[PBEsol] Y3Sc2 [R-3m], (11-20) surface, 5.1 Å film: work function = 3.00 eV